At the r2SCAN + transition-state theory level, hydrogen interstitial defect in amorphous In-Ga-Zn oxide of metal composition In:Ga:Zn = 4:2:3 (independent structural model 1 with 168 atoms) (remark: a learned potential made the glass; the activation energy is too high, to judge by measurements) shows a log10 of the diffusivity's Arrhenius prefactor in cm²/s (charge +1, 100 to 400 °C) of -1.0.
At the r2SCAN + transition-state theory level, an O vacancy in amorphous In-Ga-Zn oxide (In:Ga:Zn = 3:1:1) (168-atom sample no. 1) (remark: a learned potential made the glass; not checked against measurements) shows a log10 of the diffusivity's Arrhenius prefactor in cm²/s (charge +2, 100 to 400 °C) of -0.9.
At the HSE06 (relaxed in HSE06) + transition-state theory with r2SCAN prefactors level, interstitial H in non-crystalline In-Zn oxide of metal ratio In:Zn = 2:1 (independent structural model 2 with 168 atoms) (remark: a learned potential made the glass; the activation energy is too high, to judge by measurements) shows a log10 of the diffusivity's Arrhenius prefactor in cm²/s (charge +1, 100 to 400 °C) of -0.5.
At the HISS + transition-state theory with r2SCAN prefactors level, O-site vacancy in 3:1 In:Ga amorphous oxide (cation atomic ratio) (independent structural model 2 with 180 atoms) (remark: a learned potential made the glass; not checked against measurements) shows a log10 of the diffusivity's Arrhenius prefactor in cm²/s (charge +2, 100 to 400 °C) of -0.2.
At the r2SCAN + transition-state theory level, hydrogen interstitial defect in amorphous In-Ga-Zn oxide of metal composition In:Ga:Zn = 5:1:3 (independent structural model 2 with 168 atoms) (remark: a learned potential made the glass; the activation energy is too high, to judge by measurements) shows a log10 of the diffusivity's Arrhenius prefactor in cm²/s (charge +1, 100 to 400 °C) of -0.5.
According to HISS + transition-state theory with r2SCAN prefactors, interstitial H in amorphous In-Ga-Zn oxide (In:Ga:Zn = 1:1:2) (162-atom sample no. 4) (remark: a learned potential made the glass; the activation energy is too high, to judge by measurements) has a log10 of the diffusivity's Arrhenius prefactor in cm²/s (charge +1, 100 to 400 °C) of -2.0.
According to DD-PBE0 + transition-state theory with r2SCAN prefactors, interstitial H in amorphous Ga2O3 (180-atom sample no. 4) (remark: a learned potential made the glass; the activation energy is too high, to judge by measurements) has a log10 of the diffusivity's Arrhenius prefactor in cm²/s (charge +1, 100 to 400 °C) of -1.7.
At the r2SCAN + transition-state theory level, hydrogen interstitial defect in amorphous In-Ga-Zn oxide of metal composition In:Ga:Zn = 1:3:2 (independent structural model 1 with 168 atoms) (remark: a learned potential made the glass; the activation energy is too high, to judge by measurements) shows a log10 of the diffusivity's Arrhenius prefactor in cm²/s (charge +1, 100 to 400 °C) of -1.5.
At the DD-PBE0 + transition-state theory with r2SCAN prefactors level, interstitial H in non-crystalline In-Ga oxide of metal ratio In:Ga = 1:1 (independent structural model 4 with 180 atoms) (remark: a learned potential made the glass; the activation energy is too high, to judge by measurements) shows a log10 of the diffusivity's Arrhenius prefactor in cm²/s (charge +1, 100 to 400 °C) of -1.4.